[TM] Hf4Co7Ge6 (Im-3m): electronic density of states near the Fermi level (within about 0.4 eV) = 0.529 states/eV per atom
[revTPSS] BCLi (P63/mmc), (11-20)-oriented surface, 5.5 Å slab: E_vac − E_CBM = 3.21 eV